barium trititanate (BaTi$_3$O$_7$) (No. 12), (31-1)-oriented surface
functional: r²SCAN
E$_{surf}$: 0.85 J/m^2

AgHf2Te2 (I4/mmm), (001) surface
functional: r2SCAN+D4
E$_{surf}$: 0.18 J/m^2

Sc17Ti4Ta4C21 (P-1), (10-2) surface
functional: r²SCAN
E$_{surf}$: 1.95 J/m^2

Cu$_2$SiS$_3$(010) surface (No. 44)
functional: r²SCAN
E$_{surf}$: 0.33 J/m^2

Sm$_4$RhSn$_4$(001) surface (No. 12)
functional: r²SCAN
E$_{surf}$: 0.92 J/m^2

MgCdSb$_4$SiBr$_8$(20-3) surface (No. 8)
functional: r2SCAN+rVV10
remark: may be polar
E$_{surf}$: 0.29 J/m^2

Ca4NiAu7 (Pm), (10-1) surface, no spin
functional: r²SCAN
E$_{surf}$: 0.74 J/m^2

Cs2Cd3S4 (Ibam), (010) surface
functional: r2SCAN+rVV10
E$_{surf}$: 0.45 J/m^2

W2Tc3 (P42/mnm), (201) surface
functional: r²SCAN
E$_{surf}$: 3.33 J/m^2

strontium zirconium selenide (SrZrSe$_3$) (No. 62), (001)-oriented surface
functional: r²SCAN
E$_{surf}$: 0.43 J/m^2

TaNb$_8$C$_3$P$_5$SBr(0001) surface (No. 156)
functional: r2SCAN+D4
E$_{surf}$: 0.23 J/m^2

Pt$_3$In$_3$Ge$_4$(211) surface (No. 229)
functional: r²SCAN
E$_{surf}$: 0.72 J/m^2

BaCrO4 (Pnma), (211) surface, no spin
functional: r2SCAN+U
E$_{surf}$: 0.43 J/m^2

Pd$_2$AuHg(111) surface (No. 123)
functional: r²SCAN
E$_{surf}$: 1.08 J/m^2

PX-phase lead titanate(130) surface
functional: r²SCAN
E$_{surf}$: 0.50 J/m^2

Sc$_2$W$_5$B$_7$(130) surface (No. 63)
functional: r²SCAN
E$_{surf}$: 2.84 J/m^2

EuGa$_3$Nb$_{12}$O$_{35}$F(110) surface (No. 1)
functional: r²SCAN
E$_{surf}$: 0.58 J/m^2

MgHfN2 (I41/amd), (100) surface
functional: r2SCAN+rVV10
E$_{surf}$: 1.62 J/m^2

CuAl$_2$PN$_4$(112) surface (No. 121)
functional: r²SCAN
remark: may be polar
E$_{surf}$: 2.60 J/m^2

Mo$_3$NiPt$_2$(131) surface (No. 65)
functional: r²SCAN
E$_{surf}$: 2.37 J/m^2

MoFeSn(111) surface (No. 216), spin-restricted
functional: r²SCAN
remark: may be polar
E$_{surf}$: 2.24 J/m^2

B-niobium pentoxide(100) surface
functional: r2SCAN+rVV10
E$_{surf}$: 1.17 J/m^2

WB$_2$S$_4$(11-23) surface (No. 187)
functional: r2SCAN+rVV10
E$_{surf}$: 1.29 J/m^2

Bi$_3$SbSe$_4$S$_4$(001) surface (No. 8)
functional: r2SCAN+rVV10
E$_{surf}$: 0.23 J/m^2

Ac$_2$GaAlO$_6$(201) surface (No. 123)
functional: r²SCAN
E$_{surf}$: 1.55 J/m^2

Co2Fe2O3N (Cmm2), (100) surface
functional: r²SCAN
remark: perhaps lowered by a distortion
E$_{surf}$: 1.09 J/m^2

Th4O7 (Fd-3m), (331) surface
functional: r2SCAN+rVV10
E$_{surf}$: 1.37 J/m^2

RbFe(CO$_3$)(SeO$_3$) (No. 146), (11-26)-oriented surface
functional: r2SCAN+U+rVV10
E$_{surf}$: 0.52 J/m^2

MgPt$_2$Zn(110) surface (No. 139)
functional: r²SCAN
E$_{surf}$: 1.72 J/m^2

Lu12Zr11PO41N (Cm), (010) surface
functional: r²SCAN
remark: perhaps lowered by a distortion
E$_{surf}$: 1.31 J/m^2

Sc$_6$Ir$_2$O(010) surface (No. 14)
functional: r²SCAN
E$_{surf}$: 1.29 J/m^2

Pd$_4$Pt$_2$Au$_3$Bi(001) surface (No. 139)
functional: r2SCAN+rVV10
E$_{surf}$: 1.50 J/m^2